Y₂O₂S (P6₃/mmc, hexagonal) was studied in DFT-r2SCAN, where its density equals 4.87 g cm⁻³, its energy relative to the most stable decomposition products equals 6 meV atom⁻¹ and its crystal binding energy relative to isolated atoms equals 6.89 eV atom⁻¹. Experiment gives Y2O2S (hexagonal, P-3m1) a density of 4.89 g/cm³.